{"compound": "AuZr8", "space_group": "I4/mmm, No. 139", "system": "(101) surface, 11.6 Å film", "method": "r2SCAN meta-GGA", "workfunction [eV]": 3.49}
{"compound": "AgPt12Mg3", "space_group": "P4/mmm, No. 123", "system": "neutral missing platinum atom (site 3 of 5), 32-atom cell", "method": "HSE06 hybrid DFT", "DOS near EF (about ±0.4 eV) [states/eV per atom]": 0.600}